Simulation summary

[rev-vdW-DF2] the reaction Rh(hfac)* + O* → Rh* + CF3C(O)2CHC(CF3)O* on Rh(211), hfac: hexafluoroacetylacetonate: Rh-O distance in the transition state (breaking bond) = 4.51 Å, C-O distance in the transition state (forming bond) = 2.14 Å, magnitude of the transition state's imaginary frequency (rigid slab) = 153 cm-1, net Bader charge on the adsorbate in the transition state = -1.47 e, zero-point correction to the forward barrier = -0.04 eV